formula; space group; system; functional; result
ZrTiPd; P4/nmm, no. 129; (001) in-plane biaxial strain of +1.6%; rev-vdW-DF2; calculated band gap Eg 0.00 eV
RbCu4P3; R-3m; -; LDA; E_form -0.05 eV per atom